SrSm2Al2O7 (space group I4/mmm), at 600 K by r²SCAN => third-order force as a percentage of the second-order force for classical thermal displacements 16, four-phonon scattering as a percentage of all scattering of heat-carrying phonons 21, tunnelling contribution as a percentage of thermal conductivity 23